formula, system, functional, remark, result
organosilicate glass (SiCOH) with 25% of the bridging O atoms replaced by CH2 (Si32C16O48H32 supercell), one CH4 molecule, transition-state theory on r²SCAN on r²SCAN+rVV10 geometries, "not checked against measurements; the glass is a bond-switching model; uncertain by an order of magnitude or more; a real film may be far more permeable; in some cells one of the path's saddles is unconfirmed, so the barrier may be too low", "log10 P (P in mol m⁻¹ s⁻¹ Pa⁻¹, dilute gas, 25 °C, median of 5 cells) -34.9; log10 P (P in mol m⁻¹ s⁻¹ Pa⁻¹, dilute gas, 200 °C, median of 5 cells) -27.4; log10 P (P in mol m⁻¹ s⁻¹ Pa⁻¹, dilute gas, 400 °C, median of 5 cells) -23.5"
amorphous SiO2 of low density, one NH3 molecule, transition-state theory on PBE0-D3(BJ) on r²SCAN+rVV10 geometries, "not checked against measurements; the glass is a bond-switching model; may hold only below about 10^2 Pa; uncertain by an order of magnitude or more; a real film may be far more permeable; in some cells the top is approximate, as no saddle converged, or what the saddle joins is unconfirmed, or a lower path may be missing, or one of the path's saddles is unconfirmed, so the barrier may be too low", "log10 P (P in mol m⁻¹ s⁻¹ Pa⁻¹, dilute gas, 25 °C, median of 5 cells) -13.2"
porous carbon-doped oxide (SiCOH) with a methyl-to-silicon ratio of 2:3 (Si27C18O45H54 supercell), "one Ne atom, at one cell's bottleneck, centred 2.89 Å from the nearest atom of the undisturbed glass, closest contact Ne to H 2.91 Å", transition-state theory on r²SCAN+rVV10, "not checked against measurements; the glass is a bond-switching model; may be far too high, as there is hardly a barrier; a lower path may be missing; the top is approximate, as no saddle converged; uncertain by an order of magnitude or more; a real film may be far more permeable", "log_10 of the 25 °C dilute-gas permeability through that cell, expressed in mol s⁻¹ m⁻¹ Pa⁻¹ -11.4; log_10 of the 200 °C dilute-gas permeability through that cell, expressed in mol s⁻¹ m⁻¹ Pa⁻¹ -11.7; log_10 of the 400 °C dilute-gas permeability through that cell, expressed in mol s⁻¹ m⁻¹ Pa⁻¹ -11.8"
organosilicate glass (SiCOH) with one methyl group to three Si (modelled as Si30C10O55H30), one H2O molecule, transition-state theory on r²SCAN on r²SCAN+rVV10 geometries, "not checked against measurements; the glass is a bond-switching model; may hold only below about 10^4 Pa; uncertain by an order of magnitude or more; a real film may be far more permeable; in some cells one of the path's saddles is unconfirmed, so the barrier may be too low, or a lower path may be missing", "log10 P (P in mol m⁻¹ s⁻¹ Pa⁻¹, dilute gas, 25 °C, median of 5 cells) -18.6"
"B/P co-doped amorphous silica (3 B and 2 P per 14 Si, Si28B6P4O75 supercell)", one HCl molecule, transition-state theory on PBE0-D3(BJ) on r²SCAN+rVV10 geometries, "not checked against measurements; the glass is a bond-switching model; may hold only below about 10^4 Pa; for the intact gas, which may also react with the glass; uncertain by an order of magnitude or more; a real film may be far more permeable; in some cells the gas reacts beyond the saddle, or the top is approximate, as no saddle converged", "log10 P (P in mol m⁻¹ s⁻¹ Pa⁻¹, dilute gas, 25 °C, median of 5 cells) -33.6"
amorphous SiBCN with 8 at.% H (Si28B24N54C8H10 model), "one CH4 molecule, at one cell's bottleneck, in a ring of 3 Si, 4 B, 1 C and 6 N atoms, centred 1.37 Å from the nearest atom of the undisturbed glass, closest contact H to H 1.90 Å", transition-state theory on r²SCAN+rVV10, "not checked against measurements; the glass is a bond-switching model; for the intact gas, which may also react with the glass; uncertain by an order of magnitude or more; a real film may be far more permeable", "log_10 of the 200 °C dilute-gas permeability through that cell, expressed in mol s⁻¹ m⁻¹ Pa⁻¹ -46.8; log_10 of the 400 °C dilute-gas permeability through that cell, expressed in mol s⁻¹ m⁻¹ Pa⁻¹ -37.5"
Si36F8O68 model of FSG (SiOF) containing 7 atom % F, one HF molecule, transition-state theory on r²SCAN on r²SCAN+rVV10 geometries, not checked against measurements; the glass is a bond-switching model; may hold only below about 10^4 Pa; uncertain by an order of magnitude or more; a real film may be far more permeable; in some cells the gas only turns or shifts at the saddle, "log10 P (P in mol m⁻¹ s⁻¹ Pa⁻¹, dilute gas, 25 °C, median of 5 cells) -16.0"
a-C:H with 36 at.% H (modeled as C96H54), one HCl molecule, transition-state theory on PBE0-D3(BJ) on r²SCAN+rVV10 geometries, "not checked against measurements; the glass is a bond-switching model; for the intact gas, which may also react with the glass; uncertain by an order of magnitude or more; a real film may be far more permeable; in some cells a lower path may be missing", "log10 P (P in mol m⁻¹ s⁻¹ Pa⁻¹, dilute gas, 200 °C, median of 5 cells) -38.7; log10 P (P in mol m⁻¹ s⁻¹ Pa⁻¹, dilute gas, 400 °C, median of 5 cells) -31.7"
organosilicate glass (SiCOH) with CH3/Si = 1 (Si22C22O33H66 model), one NH3 molecule, transition-state theory on PBE0-D3(BJ) on r²SCAN+rVV10 geometries, "not checked against measurements; the glass is a bond-switching model; uncertain by an order of magnitude or more; a real film may be far more permeable; in some cells what the saddle joins is unconfirmed, or the barrier is only a lower bound for its path, or a lower path may be missing, or one of the path's saddles is unconfirmed, so the barrier may be too low, or the top is approximate, as no saddle converged, or the gas only turns or shifts at the saddle", "log10 P (P in mol m⁻¹ s⁻¹ Pa⁻¹, dilute gas, 25 °C, median of 5 cells) -16.2; log10 P (P in mol m⁻¹ s⁻¹ Pa⁻¹, dilute gas, 200 °C, median of 5 cells) -15.5; log10 P (P in mol m⁻¹ s⁻¹ Pa⁻¹, dilute gas, 400 °C, median of 5 cells) -15.2"
amorphous HfSiO4, one He atom, transition-state theory on PBE0-D3(BJ) on r²SCAN+rVV10 geometries, not checked against measurements; a learned potential made the glass; uncertain by an order of magnitude or more; a real film may be far more permeable, "log10 P (P in mol m⁻¹ s⁻¹ Pa⁻¹, dilute gas, 25 °C, median of 5 cells) -22.2; log10 P (P in mol m⁻¹ s⁻¹ Pa⁻¹, dilute gas, 200 °C, median of 5 cells) -18.9; log10 P (P in mol m⁻¹ s⁻¹ Pa⁻¹, dilute gas, 400 °C, median of 5 cells) -17.2; log10 P (P in mol m⁻¹ s⁻¹ Pa⁻¹, dilute gas, 900 °C, median of 5 cells) -15.5"
H-free a-SiO_xC_y with 9 at.% C (cell composition Si42C10O64), one Kr atom, transition-state theory on rev-vdW-DF2 on r²SCAN+rVV10 geometries, not checked against measurements; the glass is a bond-switching model; uncertain by an order of magnitude or more; a real film may be far more permeable, "log10 P (P in mol m⁻¹ s⁻¹ Pa⁻¹, dilute gas, 200 °C, median of 5 cells) -30.5; log10 P (P in mol m⁻¹ s⁻¹ Pa⁻¹, dilute gas, 400 °C, median of 5 cells) -25.7; log10 P (P in mol m⁻¹ s⁻¹ Pa⁻¹, dilute gas, 900 °C, median of 5 cells) -20.8"
non-crystalline sp² BN, "one Ne atom, at one cell's bottleneck, in a ring of 7 B and 7 N atoms, centred 2.01 Å from the nearest atom of the undisturbed glass, closest contact Ne to N 2.27 Å", transition-state theory on r²SCAN+rVV10, not checked against measurements; the glass is a bond-switching model; uncertain by an order of magnitude or more; a real film may be far more permeable, "log_10 of the 25 °C dilute-gas permeability through that cell, expressed in mol s⁻¹ m⁻¹ Pa⁻¹ -47.3; log_10 of the 200 °C dilute-gas permeability through that cell, expressed in mol s⁻¹ m⁻¹ Pa⁻¹ -35.1; log_10 of the 400 °C dilute-gas permeability through that cell, expressed in mol s⁻¹ m⁻¹ Pa⁻¹ -28.8"
amorphous Si4O5N2, one H2 molecule, transition-state theory on rev-vdW-DF2 on r²SCAN+rVV10 geometries, "not checked against measurements; a learned potential made the glass; uncertain by an order of magnitude or more; a real film may be far more permeable; in some cells the top is approximate, as no saddle converged", "log10 P (P in mol m⁻¹ s⁻¹ Pa⁻¹, dilute gas, 25 °C, median of 5 cells) -25.1; log10 P (P in mol m⁻¹ s⁻¹ Pa⁻¹, dilute gas, 200 °C, median of 5 cells) -20.6; log10 P (P in mol m⁻¹ s⁻¹ Pa⁻¹, dilute gas, 400 °C, median of 5 cells) -18.3; log10 P (P in mol m⁻¹ s⁻¹ Pa⁻¹, dilute gas, 900 °C, median of 5 cells) -15.8"
P-doped amorphous SiO2 (PSG) with eight Si atoms for every P atom (simulation cell Si32P4O74), one triplet O2 molecule, transition-state theory on rev-vdW-DF2 on r²SCAN+rVV10 geometries, not checked against measurements; the glass is a bond-switching model; the search can miss sites where the gas takes an electron or reacts; uncertain by an order of magnitude or more; a real film may be far more permeable, "log10 P (P in mol m⁻¹ s⁻¹ Pa⁻¹, dilute gas, 25 °C, median of 5 cells) -29.1; log10 P (P in mol m⁻¹ s⁻¹ Pa⁻¹, dilute gas, 200 °C, median of 5 cells) -24.0; log10 P (P in mol m⁻¹ s⁻¹ Pa⁻¹, dilute gas, 400 °C, median of 5 cells) -21.4; log10 P (P in mol m⁻¹ s⁻¹ Pa⁻¹, dilute gas, 900 °C, median of 5 cells) -18.5"
hydrogenated amorphous silicon carbonitride (SiCN:H) with 39% H (modelled as Si36N22C28H54), "one HCl molecule, at one cell's bottleneck, centred 1.8 Å from the nearest atom of the undisturbed glass, closest contact H to H 1.83 Å", transition-state theory on r²SCAN+rVV10, "not checked against measurements; the glass is a bond-switching model; for the intact gas, which may also react with the glass; what the saddle joins is unconfirmed; the top is approximate, as no saddle converged; uncertain by an order of magnitude or more; a real film may be far more permeable", "log_10 of the 200 °C dilute-gas permeability through that cell, expressed in mol s⁻¹ m⁻¹ Pa⁻¹ -15.9; log_10 of the 400 °C dilute-gas permeability through that cell, expressed in mol s⁻¹ m⁻¹ Pa⁻¹ -15.5"
amorphous SiOCN with 11 at.% H (Si40O40N18C10H14 model), "one H2O molecule, at one cell's bottleneck, in a ring of 8 Si, 1 C, 2 N and 5 O atoms, centred 2.09 Å from the nearest atom of the undisturbed glass, closest contact H to O 1.72 Å", transition-state theory on r²SCAN+rVV10, "not checked against measurements; the glass is a bond-switching model; may hold only below about 10^1 Pa; for the intact gas, which may also react with the glass; uncertain by an order of magnitude or more; a real film may be far more permeable", "log_10 of the 25 °C dilute-gas permeability through that cell, expressed in mol s⁻¹ m⁻¹ Pa⁻¹ -13.9"
amorphous hydrogenated silicon with 10 at.% hydrogen content (simulated as H12Si108), "one Ne atom, at one cell's bottleneck, in a ring of 16 Si atoms, centred 1.38 Å from the nearest atom of the undisturbed glass, closest contact Ne to H 2.00 Å", transition-state theory on r²SCAN+rVV10, not checked against measurements; a learned potential made the glass; uncertain by an order of magnitude or more; a real film may be far more permeable, "log_10 of the 25 °C dilute-gas permeability through that cell, expressed in mol s⁻¹ m⁻¹ Pa⁻¹ -30.0; log_10 of the 200 °C dilute-gas permeability through that cell, expressed in mol s⁻¹ m⁻¹ Pa⁻¹ -24.0; log_10 of the 400 °C dilute-gas permeability through that cell, expressed in mol s⁻¹ m⁻¹ Pa⁻¹ -21.0"
amorphous SiO2 with one OH group per six Si atoms (Si36O75H6 model), one NH3 molecule, transition-state theory on rev-vdW-DF2 on r²SCAN+rVV10 geometries, "not checked against measurements; the glass is a bond-switching model; uncertain by an order of magnitude or more; a real film may be far more permeable; in some cells what the saddle joins is unconfirmed, or the barrier is only a lower bound for its path, or a lower path may be missing, or one of the path's saddles is unconfirmed, so the barrier may be too low", "log10 P (P in mol m⁻¹ s⁻¹ Pa⁻¹, dilute gas, 200 °C, median of 5 cells) -21.3; log10 P (P in mol m⁻¹ s⁻¹ Pa⁻¹, dilute gas, 400 °C, median of 5 cells) -19.5"